First-principles data

[r2SCAN+SOC] Pd8AuIn2 (001) surface [Immm, #71], 12.0 Å slab: work function Φ = 4.75 eV
[SevenNet-l3i5 (machine-learned potential)] Zr2ZnSi [Amm2, #38], neutral V_Zr center (next to 3 Si and 4 Zn), 28-atom supercell, elemental reference states: defect formation enthalpy ΔHf = 2.78 eV